{"formula": "Mg4Rb2KCsP4", "sg": "I4mm", "case": "under biaxial strain of -1% in the (100) plane", "xc": "PBE0", "theoretical smallest valence-to-conduction band gap at the same k-point [eV]": 3.073}
{"formula": "SnSi3", "sg": "Cm", "case": "under biaxial strain of +1.5% in the (001) plane", "xc": "HSE06", "theoretical smallest valence-to-conduction band gap at the same k-point [eV]": 1.087, "strain energy E_s [meV atom⁻¹]": 5.197, "average in-plane stress (tensile positive) [GPa]": 2.341}
{"formula": "InRbF2Cl2", "sg": "P4/mmm", "case": "lattice fixed to that of CsInF2Cl2", "xc": "RS-DDH", "theoretical smallest valence-to-conduction band gap at the same k-point [eV]": 6.759, "median optical excitation energy [eV]": 13.94}
{"formula": "Cd5S3Te2", "sg": "I-4m2", "case": "-0.75% strain applied along the [001] axis", "xc": "revPBE0", "theoretical smallest valence-to-conduction band gap at the same k-point [eV]": 2.109}